Simulation summary

HSE06 on r2SCAN geometries gives a Ga atom (bonded to 5 O; 3.46 Å from the defect) at an O vacancy holding one H (charge -1; as H on metal; the missing O was bonded to 1 Ga and 3 Zn; nearest metals Ga at 1.7 Å, Zn at 1.8 Å, Zn at 2.1 Å, Ga at 3.7 Å and In at 3.7 Å) in amorphous InGaZnO4 of low density (4.75 g/cm³) (remark: such values missed their lab check; a learned potential made the glass; it may ionize in a larger cell; metals trap two of the electrons, and in HSE06 such forms are almost never as stable as charge +1) a ⁷¹Ga quadrupole coupling constant (C_Q) of -10.2 MHz.